DFT results

RhPtCu₆ in #123 | r2SCAN | R at λ = 450 nm: 56 % | R at λ = 550 nm: 61 % | R at λ = 633 nm: 65 % | R at λ = 650 nm: 65 %
MnGaSi in I4/mmm | r2SCAN | ħω_p: 3.16 eV | root mean square (RMS) electron velocity on the Fermi surface: 3.54 ×10⁵ m/s | λ × ρ_0: 18.3 ×10⁻¹⁶ Ω m² | plasma frequency along the direction where it is lowest: 1.40 eV | Drude plasma energy (maximum over directions): 3.74 eV | ρ × λ (best axis): 13.2 ×10⁻¹⁶ Ω m²